Relaxed structures from a DFT study of these cases:
- an N vacancy with added F near the interface of SiO2 on the polar faces of GaN
- an N vacancy near the interface of SiO2 on the polar faces of GaN

They can include metastable forms and reference structures, such as a clean host or a free molecule. Learned potentials proposed many of the starting structures, and made any amorphous part.

A periodic cell (FGa79H6N74O73Si33, charge +1, net moment 1 μB), relaxed in r2SCAN:
266
Lattice="11.4786 0 0 -0.4415 11.4701 0 0.483 -0.349 25.1699" pbc="T T T"
N 2.287 8.858 0.428
N 8.448 7.212 0.497
N 4.582 11.12 0.591
N 9.377 4.183 0.693
N 3.197 5.743 0.7
N 0.101 6.487 0.703
N 5.399 8.027 0.664
N 1.873 0.467 0.839
N 0.997 3.476 0.845
N 6.233 4.888 0.76
N 10.695 9.569 0.82
N 7.713 10.356 0.838
N 10.304 1.193 0.898
N 7.197 1.918 0.875
N 4.079 2.724 0.948
Ga 8.018 5.441 1.215
Ga 1.858 7.076 1.25
Ga 10.242 7.743 1.244
Ga 4.055 9.357 1.199
Ga 3.699 0.88 1.333
Ga 4.963 6.23 1.319
Ga 7.188 8.554 1.31
Ga 1.013 10.097 1.307
Ga 6.747 0.108 1.369
Ga 8.972 2.435 1.427
Ga 2.746 4.008 1.429
Ga 11.114 4.749 1.354
Ga 0.552 1.71 1.492
Ga 5.858 3.153 1.459
Ga 9.444 10.896 1.487
N 8.06 5.504 3.245
N 1.881 7.054 3.242
N 10.236 7.78 3.238
N 4.077 9.322 3.211
N 6.74 0.12 3.336
N 3.663 0.891 3.321
N 11.134 4.731 3.316
N 4.954 6.278 3.28
N 7.177 8.536 3.271
N 1.007 10.075 3.273
N 0.57 1.685 3.416
N 8.941 2.445 3.385
N 5.85 3.167 3.397
N 2.757 3.986 3.369
N 9.405 10.851 3.414
Ga 6.287 4.987 3.686
Ga 3.188 5.781 3.941
Ga 0.103 6.53 3.899
Ga 8.499 7.274 3.939
Ga 5.402 8.065 3.901
Ga 2.332 8.824 3.923
Ga 10.73 9.546 3.943
Ga 4.53 11.084 3.948
Ga 1.894 0.378 3.958
Ga 10.278 1.173 4.024
Ga 7.188 1.894 3.985
Ga 4.06 2.674 3.987
Ga 0.985 3.479 3.994
Ga 9.372 4.241 3.967
Ga 7.627 10.316 3.964
F 5.761 4.834 5.668
N 1.871 0.377 5.914
N 7.174 1.91 5.93
N 4.042 2.662 5.947
N 0.996 3.461 5.927
N 9.383 4.247 5.917
N 3.188 5.778 5.897
N 0.109 6.528 5.876
N 8.516 7.297 5.899
N 5.421 8.053 5.884
N 2.341 8.835 5.891
N 10.742 9.567 5.898
N 7.628 10.315 5.924
N 4.538 11.095 5.918
N 10.271 1.168 5.971
Ga 11.159 4.735 6.543
Ga 1.864 7.056 6.512
Ga 10.275 7.809 6.549
Ga 6.754 0.103 6.573
Ga 3.614 0.864 6.564
Ga 0.581 1.674 6.572
Ga 8.939 2.464 6.551
Ga 5.793 3.019 6.614
Ga 2.736 3.993 6.566
Ga 4.837 6.401 6.638
Ga 7.191 8.54 6.585
Ga 4.094 9.332 6.576
Ga 1.002 10.084 6.584
Ga 9.408 10.822 6.552
Ga 8.112 5.537 6.652
N 1.928 7.047 8.439
N 6.761 0.141 8.528
N 3.64 0.898 8.513
N 0.606 1.667 8.528
N 8.92 2.456 8.474
N 5.84 3.23 8.504
N 2.717 4.009 8.503
N 11.147 4.715 8.484
N 4.986 6.27 8.544
N 10.266 7.803 8.5
N 7.197 8.556 8.546
N 4.129 9.313 8.546
N 9.433 10.809 8.501
N 8.062 5.518 8.615
N 1.017 10.092 8.56
Ga 10.269 1.17 9.03
Ga 0.156 6.522 9.021
Ga 4.032 2.723 9.089
Ga 4.543 11.13 9.145
Ga 1.903 0.396 9.249
Ga 7.176 1.941 9.158
Ga 0.972 3.454 9.206
Ga 9.391 4.211 9.165
Ga 6.282 4.989 9.246
Ga 3.196 5.766 9.203
Ga 8.523 7.302 9.237
Ga 5.465 8.04 9.235
Ga 2.335 8.797 9.159
Ga 10.749 9.546 9.227
Ga 7.676 10.343 9.184
N 10.233 1.184 10.905
N 0.228 6.523 10.882
N 3.989 2.76 10.962
N 7.126 1.959 11.094
N 9.366 4.201 11.095
N 3.227 5.765 11.115
N 2.377 8.8 11.104
N 7.74 10.368 11.128
N 4.537 11.151 11.122
N 0.903 3.428 11.225
N 6.218 4.956 11.249
N 8.515 7.279 11.202
N 5.486 8.053 11.24
N 1.931 0.41 11.297
N 10.793 9.489 11.263
Ga 4.128 9.343 11.515
Ga 11.113 4.845 11.632
Ga 6.802 0.16 11.723
Ga 0.431 1.57 11.734
Ga 8.925 2.414 11.692
Ga 5.721 3.122 11.748
Ga 10.356 7.595 11.705
Ga 9.539 10.909 11.699
Ga 3.752 1.049 11.768
Ga 2.718 3.999 11.814
Ga 8.022 5.452 11.781
Ga 1.896 7.003 11.806
Ga 7.274 8.621 11.914
Ga 1.097 10.037 11.934
Ga 4.917 6.266 11.973
O 10.63 6.052 13.07
O 10.969 0.34 13.197
O 4.886 2.044 13.215
H 2.739 3.941 13.335
H 1.681 6.932 13.312
O 8.929 1.981 13.448
O 6.648 -0.166 13.459
O 8.179 5.312 13.568
O 7.404 8.936 13.703
O 1.476 9.777 13.674
O 4.812 6.37 13.791
Si 9.828 0.93 14.274
Si 9.601 5.584 14.258
Si 7.078 10.357 14.425
Si 4.965 2.432 14.824
O 8.511 11.113 14.755
O 6.065 3.644 14.87
O 3.182 8.088 14.893
O 10.138 4.245 14.958
Si 2.399 9.503 14.954
O 3.558 10.654 14.96
Si 3.942 6.678 15.124
O 3.512 2.92 15.334
O 2.824 5.494 15.322
O 9.63 6.834 15.283
O 10.587 1.685 15.481
O 0.983 3.514 15.677
O 6.108 10.247 15.731
O 5.442 1.208 15.752
Si 10.897 3.214 15.942
Si 2.495 4.032 15.935
O 7.378 5.848 16.034
Si 4.742 11.089 15.989
Si 6.782 4.321 16.165
O 1.551 9.567 16.313
Si 8.524 6.954 16.446
O 4.795 6.796 16.535
O 7.907 3.299 16.705
O 8.193 8.533 16.657
O 10.509 9.88 16.853
O 5.622 4.45 17.296
O 10.354 3.366 17.477
O 2.624 4.115 17.519
Si 0.5 9.597 17.513
Si 9.03 9.659 17.49
O 4.226 10.813 17.494
O 8.12 10.984 17.68
Si 5.273 5.942 17.854
O 9.122 6.48 17.872
Si 8.822 3.211 18.051
O 0.524 8.17 18.302
O 0.914 10.798 18.539
O 6.604 6.438 18.684
O 8.579 1.827 18.831
Si 2.75 4.875 18.921
O 4.063 5.831 18.913
Si 4.88 -0.171 19.025
Si 8.014 0.324 18.992
O 9.385 9.203 19.012
O 6.423 0.28 19.141
O 8.355 4.37 19.094
Si 8.137 5.978 19.062
O 1.459 5.807 19.206
O 3.993 1.164 19.289
Si 0.992 7.306 19.593
O 2.912 3.669 19.965
O 4.033 10.051 20.007
Si 1.196 -0.128 20.065
O 2.264 8.057 20.248
O 1.64 1.415 20.281
Si 3.122 2.108 20.287
O 8.151 11.085 20.34
Si 9.435 10.111 20.362
O 8.595 6.63 20.46
O 10.699 11.107 20.497
O 11.234 7.141 20.651
Si 2.872 9.388 20.937
O 1.692 10.487 21.064
Si 9.771 7.373 21.29
O 9.478 8.957 21.481
O 3.946 2.2 21.676
O 5.357 0.044 22.308
O 3.243 8.946 22.47
Si 4.827 1.472 22.793
O 9.666 6.754 22.817
O 5.731 8.958 23.375
O 4.91 4.466 23.506
O 11.057 4.578 23.529
O 2.312 5.04 23.54
O 1.112 7.646 23.498
O 6.039 2.232 23.576
O 9.759 2.217 23.613
O 8.357 4.417 23.649
O 6.968 6.555 23.641
O 1.115 1.199 23.726
O 7.783 -0.247 23.803
O 4.27 6.908 23.785
O 8.305 8.633 23.824
Si 2.273 8.706 23.763
O 9.91 10.645 23.823
Ga 5.597 10.696 23.751
O 3.699 1.008 23.94
Ga 6.595 3.999 23.942
Ga 0.747 5.898 23.902
Si 8.524 7.049 23.921
O 1.609 10.196 23.871
Si 9.789 3.757 24.033
Ga 10.851 0.888 24.086
Si 3.76 5.383 24.067
Si 5.73 7.56 24.057
Si 2.299 0.274 24.243
Si 8.441 10.166 24.233
H 7.669 1.521 25.018
H 1.491 3.074 24.991
H 11.124 9.343 24.973
H 4.618 2.397 25.1

A periodic cell (FGa79H6N74O73Si33), relaxed in r2SCAN:
266
Lattice="11.4786 0 0 -0.4415 11.4701 0 0.483 -0.349 25.1699" pbc="T T T"
N 2.304 8.855 0.432
N 8.469 7.237 0.471
N 9.407 4.166 0.646
N 4.595 11.118 0.61
N 6.253 4.889 0.737
N 3.206 5.733 0.681
N 0.114 6.483 0.694
N 5.413 8.029 0.66
N 1.89 0.468 0.846
N 1.012 3.468 0.839
N 10.713 9.578 0.824
N 7.719 10.357 0.845
N 10.312 1.194 0.901
N 7.206 1.918 0.879
N 4.097 2.719 0.948
Ga 8.06 5.447 1.151
Ga 10.262 7.749 1.244
Ga 4.073 9.351 1.226
Ga 11.129 4.742 1.346
Ga 4.971 6.23 1.305
Ga 1.874 7.068 1.253
Ga 7.195 8.551 1.331
Ga 1.032 10.096 1.321
Ga 6.757 0.115 1.402
Ga 3.715 0.881 1.365
Ga 8.977 2.438 1.431
Ga 2.761 4 1.428
Ga 0.561 1.706 1.502
Ga 5.871 3.159 1.466
Ga 9.452 10.895 1.499
N 8.14 5.523 3.116
N 4.959 6.268 3.246
N 1.9 7.049 3.236
N 10.264 7.792 3.233
N 4.1 9.309 3.231
N 3.681 0.894 3.338
N 11.156 4.73 3.306
N 7.183 8.531 3.288
N 1.028 10.076 3.281
N 6.746 0.138 3.36
N 0.573 1.677 3.421
N 8.938 2.45 3.385
N 5.861 3.2 3.404
N 2.764 3.974 3.357
N 9.408 10.851 3.421
Ga 6.355 5.019 3.589
Ga 9.382 4.253 3.929
Ga 3.208 5.763 3.942
Ga 0.124 6.532 3.901
Ga 8.525 7.271 3.928
Ga 2.35 8.815 3.936
Ga 10.746 9.555 3.949
Ga 1.91 0.382 3.976
Ga 10.274 1.178 4.032
Ga 7.175 1.925 4.043
Ga 4.077 2.685 4.023
Ga 0.997 3.473 3.994
Ga 5.41 8.024 3.96
Ga 7.624 10.321 3.986
Ga 4.54 11.074 3.977
F 6.795 5.656 5.322
N 1.876 0.378 5.926
N 0.969 3.45 5.924
N 9.364 4.258 5.893
N 3.186 5.739 5.881
N 0.125 6.528 5.878
N 8.578 7.351 5.909
N 5.41 7.941 5.936
N 2.348 8.821 5.898
N 10.755 9.592 5.901
N 7.603 10.334 5.939
N 4.535 11.059 5.939
N 10.246 1.177 5.977
N 7.1 1.997 5.973
N 4.024 2.655 5.959
Ga 8.886 2.468 6.547
Ga 11.157 4.733 6.53
Ga 1.91 7.032 6.511
Ga 6.725 0.171 6.579
Ga 3.639 0.871 6.57
Ga 0.568 1.663 6.572
Ga 5.742 3.411 6.631
Ga 2.723 3.969 6.56
Ga 8.243 5.604 6.642
Ga 4.975 6.045 6.636
Ga 10.316 7.84 6.553
Ga 7.164 8.537 6.577
Ga 4.125 9.257 6.586
Ga 1.022 10.084 6.584
Ga 9.391 10.825 6.552
N 1.921 7.032 8.442
N 6.751 0.129 8.538
N 3.625 0.884 8.525
N 0.588 1.657 8.529
N 8.901 2.449 8.475
N 2.699 3.997 8.509
N 11.122 4.709 8.475
N 10.259 7.795 8.506
N 7.184 8.547 8.547
N 9.421 10.802 8.504
N 5.816 3.191 8.595
N 8.016 5.508 8.555
N 4.967 6.262 8.607
N 4.119 9.301 8.562
N 1.008 10.079 8.563
Ga 10.249 1.166 9.024
Ga 0.152 6.513 9.011
Ga 4.02 2.707 9.101
Ga 9.36 4.204 9.147
Ga 4.532 11.118 9.14
Ga 1.891 0.385 9.24
Ga 7.146 1.931 9.158
Ga 0.958 3.447 9.195
Ga 3.191 5.755 9.213
Ga 8.502 7.293 9.221
Ga 5.447 8.016 9.227
Ga 2.328 8.782 9.155
Ga 10.739 9.541 9.222
Ga 7.658 10.332 9.176
Ga 6.235 4.959 9.271
N 10.215 1.174 10.903
N 0.214 6.51 10.876
N 3.956 2.748 10.986
N 7.117 1.94 11.11
N 9.339 4.199 11.079
N 3.204 5.748 11.138
N 2.361 8.786 11.105
N 7.727 10.354 11.127
N 4.521 11.14 11.129
N 0.879 3.418 11.219
N 8.498 7.258 11.193
N 1.911 0.395 11.295
N 6.207 4.944 11.284
N 5.475 8.043 11.256
N 10.779 9.478 11.264
Ga 4.115 9.329 11.504
Ga 11.091 4.833 11.613
Ga 6.787 0.146 11.719
Ga 0.416 1.561 11.719
Ga 8.908 2.406 11.686
Ga 5.705 3.104 11.741
Ga 10.341 7.585 11.682
Ga 9.523 10.898 11.691
Ga 3.73 1.032 11.762
Ga 2.69 3.984 11.829
Ga 8.003 5.439 11.794
Ga 1.877 6.991 11.81
Ga 7.26 8.61 11.908
Ga 1.085 10.025 11.927
Ga 4.901 6.256 11.977
O 10.627 6.033 13.065
O 10.959 0.327 13.197
O 4.884 2.034 13.228
H 1.649 6.947 13.317
H 2.669 3.917 13.353
O 6.65 -0.172 13.462
O 8.947 2 13.454
O 8.183 5.292 13.582
O 7.42 8.932 13.701
O 1.476 9.781 13.673
O 4.801 6.363 13.805
Si 9.829 0.93 14.271
Si 9.607 5.574 14.258
Si 7.083 10.351 14.421
Si 4.97 2.424 14.826
O 8.506 11.12 14.765
O 6.067 3.64 14.881
O 3.171 8.084 14.91
Si 2.398 9.504 14.949
O 10.15 4.25 14.983
O 3.562 10.649 14.96
Si 3.934 6.674 15.132
O 2.817 5.491 15.341
O 9.63 6.833 15.278
O 3.522 2.914 15.351
O 10.59 1.677 15.486
O 0.99 3.498 15.701
O 6.112 10.235 15.73
O 5.449 1.202 15.76
Si 2.501 4.022 15.944
Si 10.902 3.203 15.953
O 7.373 5.855 16.038
Si 4.75 11.082 15.985
Si 6.785 4.324 16.167
O 1.55 9.58 16.311
Si 8.526 6.956 16.439
O 4.788 6.795 16.546
O 7.915 3.309 16.709
O 8.197 8.536 16.654
O 10.509 9.89 16.852
O 5.63 4.451 17.305
O 10.359 3.353 17.49
O 2.64 4.105 17.531
Si 0.501 9.605 17.509
Si 9.029 9.667 17.484
O 4.231 10.803 17.491
O 8.116 10.989 17.68
Si 5.277 5.943 17.86
O 9.125 6.482 17.866
Si 8.825 3.213 18.057
O 0.525 8.176 18.296
O 0.917 10.804 18.537
O 6.608 6.443 18.689
O 8.57 1.831 18.836
Si 2.756 4.872 18.927
O 4.072 5.826 18.926
Si 4.875 -0.169 19.018
Si 8.009 0.326 18.992
O 9.384 9.21 19.006
O 6.419 0.283 19.142
O 8.363 4.376 19.099
Si 8.142 5.985 19.06
O 1.465 5.81 19.195
O 3.989 1.171 19.268
Si 0.999 7.309 19.585
O 2.909 3.671 19.977
O 4.024 10.063 20.008
Si 1.197 -0.127 20.064
O 2.274 8.057 20.234
O 1.649 1.412 20.286
Si 3.129 2.108 20.285
O 8.146 11.085 20.338
Si 9.436 10.12 20.355
O 8.605 6.643 20.453
O 10.693 11.125 20.48
O 11.242 7.142 20.642
Si 2.87 9.387 20.939
O 1.677 10.473 21.062
Si 9.782 7.38 21.286
O 9.499 8.966 21.471
O 3.971 2.188 21.66
O 5.364 0.03 22.323
O 3.247 8.937 22.463
Si 4.84 1.465 22.793
O 9.671 6.77 22.81
O 5.729 8.967 23.378
O 4.926 4.468 23.482
O 11.064 4.593 23.485
O 2.328 5.045 23.514
O 1.126 7.648 23.499
O 6.052 2.229 23.566
O 9.801 2.212 23.555
O 8.368 4.392 23.618
O 6.986 6.57 23.634
O 1.131 1.192 23.728
O 7.788 -0.23 23.811
O 4.286 6.907 23.779
Si 2.291 8.703 23.772
O 8.302 8.663 23.795
Ga 5.604 10.7 23.781
O 9.917 10.651 23.826
O 3.708 1.021 23.936
Ga 6.607 3.993 23.938
Ga 0.762 5.895 23.899
Si 8.534 7.087 23.913
O 1.637 10.199 23.872
Si 9.811 3.747 23.995
Ga 10.866 0.89 24.095
Si 3.774 5.38 24.054
Si 5.742 7.567 24.058
Si 8.445 10.184 24.244
Si 2.318 0.276 24.255
H 7.669 1.514 25.023
H 1.503 3.055 24.986
H 11.14 9.356 24.978
H 4.634 2.379 25.101

A periodic cell (FGa79H6N74O73Si33, charge +2), relaxed in HSE06:
266
Lattice="11.4786 0 0 -0.4415 11.4701 0 0.483 -0.349 25.1699" pbc="T T T"
N 2.3 8.862 0.44
N 8.46 7.223 0.498
N 4.591 11.126 0.607
N 9.392 4.186 0.705
N 3.209 5.75 0.716
N 0.113 6.492 0.715
N 5.408 8.03 0.681
N 6.242 4.894 0.797
N 10.708 9.575 0.827
N 1.886 0.47 0.85
N 10.312 1.198 0.905
N 7.203 1.925 0.898
N 1.009 3.479 0.852
N 7.721 10.358 0.856
N 4.094 2.727 0.965
Ga 8.036 5.45 1.191
Ga 1.868 7.084 1.249
Ga 10.255 7.75 1.238
Ga 4.064 9.364 1.201
Ga 3.709 0.883 1.338
Ga 4.97 6.24 1.324
Ga 7.197 8.558 1.307
Ga 1.026 10.101 1.303
Ga 6.755 0.11 1.372
Ga 8.982 2.436 1.426
Ga 2.755 4.01 1.425
Ga 11.129 4.752 1.352
Ga 0.56 1.711 1.487
Ga 5.866 3.155 1.476
Ga 9.456 10.9 1.484
N 8.082 5.513 3.244
N 1.893 7.057 3.248
N 10.246 7.786 3.241
N 4.087 9.327 3.22
N 6.747 0.128 3.344
N 3.673 0.901 3.33
N 11.145 4.733 3.32
N 4.969 6.28 3.309
N 7.184 8.541 3.276
N 1.019 10.079 3.275
N 0.579 1.687 3.415
N 8.948 2.447 3.389
N 5.862 3.19 3.439
N 2.764 3.99 3.368
N 9.414 10.854 3.414
Ga 6.314 5.003 3.618
Ga 9.384 4.24 3.943
Ga 3.195 5.78 3.931
Ga 0.113 6.534 3.889
Ga 8.508 7.285 3.918
Ga 5.411 8.077 3.906
Ga 2.341 8.828 3.921
Ga 10.742 9.554 3.933
Ga 4.538 11.09 3.946
Ga 1.903 0.382 3.951
Ga 10.289 1.174 4.015
Ga 7.199 1.895 3.988
Ga 4.062 2.683 3.981
Ga 0.994 3.478 3.985
Ga 7.636 10.324 3.956
N 1.882 0.382 5.91
N 7.179 1.913 5.933
N 4.063 2.699 5.94
N 0.999 3.461 5.921
N 9.359 4.242 5.904
N 3.222 5.76 5.889
N 0.111 6.522 5.87
N 8.491 7.282 5.893
N 5.425 8.056 5.891
N 2.346 8.831 5.89
N 10.743 9.566 5.891
N 7.635 10.316 5.918
N 4.543 11.103 5.917
N 10.278 1.169 5.965
F 6.301 5.007 5.96
Ga 11.17 4.727 6.533
Ga 1.869 7.055 6.505
Ga 10.285 7.818 6.54
Ga 9.414 10.824 6.547
Ga 6.759 0.098 6.572
Ga 3.62 0.872 6.56
Ga 0.587 1.671 6.57
Ga 8.945 2.445 6.55
Ga 5.795 2.982 6.632
Ga 2.734 3.994 6.573
Ga 7.186 8.558 6.589
Ga 4.092 9.345 6.577
Ga 1.006 10.086 6.58
Ga 8.27 5.577 6.676
Ga 4.804 6.443 6.662
N 1.925 7.043 8.427
N 6.758 0.14 8.52
N 3.639 0.902 8.502
N 0.604 1.667 8.52
N 8.915 2.452 8.466
N 5.838 3.229 8.5
N 2.709 4.01 8.501
N 11.132 4.713 8.467
N 4.982 6.274 8.541
N 10.254 7.797 8.485
N 7.191 8.556 8.539
N 4.124 9.314 8.541
N 9.431 10.807 8.491
N 8.026 5.508 8.555
N 1.012 10.091 8.55
Ga 10.27 1.165 9.023
Ga 0.15 6.52 9.011
Ga 4.022 2.722 9.091
Ga 4.539 11.133 9.142
Ga 1.9 0.394 9.247
Ga 7.174 1.935 9.159
Ga 0.962 3.452 9.206
Ga 9.38 4.203 9.155
Ga 3.186 5.766 9.207
Ga 8.511 7.304 9.229
Ga 5.46 8.048 9.241
Ga 2.328 8.797 9.153
Ga 10.745 9.544 9.224
Ga 7.675 10.346 9.18
Ga 6.256 4.983 9.256
N 10.227 1.185 10.89
N 0.216 6.521 10.867
N 3.983 2.762 10.957
N 7.118 1.959 11.085
N 9.351 4.207 11.071
N 3.22 5.766 11.11
N 2.371 8.801 11.091
N 7.738 10.37 11.115
N 4.529 11.153 11.111
N 0.886 3.428 11.213
N 6.212 4.956 11.24
N 8.503 7.273 11.179
N 5.476 8.057 11.23
N 1.928 0.41 11.285
N 10.785 9.485 11.252
Ga 4.118 9.348 11.504
Ga 11.099 4.848 11.622
Ga 6.797 0.159 11.713
Ga 0.424 1.566 11.727
Ga 8.921 2.414 11.675
Ga 5.712 3.118 11.749
Ga 10.346 7.591 11.695
Ga 9.535 10.911 11.69
Ga 3.747 1.052 11.765
Ga 2.704 3.997 11.806
Ga 8.015 5.453 11.781
Ga 1.885 7.005 11.795
Ga 7.266 8.626 11.901
Ga 1.092 10.037 11.933
Ga 4.906 6.27 11.975
O 10.605 6.06 13.049
O 10.971 0.353 13.171
O 4.876 2.052 13.206
H 2.721 3.925 13.33
H 1.652 6.934 13.303
O 6.641 -0.173 13.441
O 8.94 1.987 13.425
O 8.181 5.301 13.559
O 7.402 8.944 13.681
O 1.495 9.776 13.662
O 4.793 6.381 13.784
Si 9.831 0.937 14.255
Si 9.595 5.58 14.256
Si 7.078 10.361 14.409
O 8.513 11.117 14.712
Si 4.953 2.425 14.823
O 6.056 3.631 14.877
O 10.154 4.247 14.941
O 3.15 8.063 14.902
Si 2.392 9.489 14.959
O 3.564 10.62 14.97
Si 3.926 6.665 15.126
O 3.5 2.91 15.324
O 2.819 5.473 15.303
O 9.616 6.824 15.281
O 10.587 1.686 15.459
O 5.423 1.193 15.733
O 0.98 3.503 15.68
O 6.119 10.253 15.716
Si 10.894 3.211 15.936
Si 2.488 4.021 15.933
O 7.374 5.831 16.03
Si 4.745 11.076 15.989
Si 6.775 4.308 16.172
O 1.531 9.568 16.304
O 4.783 6.774 16.532
Si 8.515 6.936 16.451
O 7.901 3.29 16.707
O 8.19 8.512 16.67
O 10.501 9.855 16.855
O 5.618 4.438 17.299
O 10.344 3.355 17.464
O 2.623 4.119 17.513
Si 0.491 9.584 17.513
Si 9.027 9.639 17.499
O 4.247 10.807 17.498
O 8.119 10.963 17.688
Si 5.269 5.929 17.854
O 9.114 6.455 17.87
Si 8.818 3.197 18.049
O 0.535 8.158 18.301
O 0.898 10.786 18.536
O 6.602 6.42 18.682
O 8.58 1.812 18.822
Si 2.749 4.863 18.921
O 4.062 5.818 18.915
Si 4.893 -0.186 19.031
Si 8.021 0.31 18.994
O 9.393 9.194 19.019
O 8.353 4.351 19.096
Si 8.131 5.957 19.061
O 6.434 0.262 19.157
O 1.461 5.793 19.215
O 4.008 1.147 19.301
Si 0.994 7.292 19.591
O 2.915 3.65 19.953
O 4.04 10.035 20.008
Si 1.199 -0.143 20.061
O 1.651 1.396 20.281
Si 3.128 2.094 20.283
O 2.266 8.038 20.251
O 8.165 11.083 20.342
Si 9.441 10.104 20.363
O 8.596 6.613 20.455
O 10.708 11.091 20.51
O 11.232 7.136 20.648
Si 2.874 9.371 20.927
O 1.696 10.467 21.051
Si 9.767 7.366 21.276
O 9.471 8.946 21.479
O 3.944 2.201 21.68
O 5.367 0.061 22.327
O 3.243 8.938 22.466
Si 4.825 1.485 22.797
O 9.656 6.758 22.812
O 5.728 8.968 23.407
O 4.93 4.493 23.526
O 11.06 4.594 23.547
O 1.124 7.651 23.526
O 6.029 2.248 23.592
O 9.772 2.228 23.628
O 2.328 5.043 23.566
O 8.364 4.426 23.692
O 6.972 6.564 23.659
O 7.789 -0.235 23.843
O 1.124 1.199 23.754
O 4.274 6.922 23.809
O 8.299 8.642 23.839
Si 2.289 8.709 23.765
Ga 5.607 10.708 23.756
Ga 6.603 4 23.941
Ga 0.763 5.903 23.904
Si 8.527 7.061 23.918
O 1.636 10.201 23.887
O 9.912 10.648 23.851
O 3.708 1.02 23.955
Si 9.801 3.764 24.044
Ga 10.858 0.891 24.083
Si 3.772 5.397 24.081
Si 5.737 7.567 24.071
Si 2.315 0.279 24.254
Si 8.445 10.171 24.251
H 7.665 1.53 25.042
H 1.501 3.073 24.999
H 11.135 9.35 24.982
H 4.646 2.391 25.118
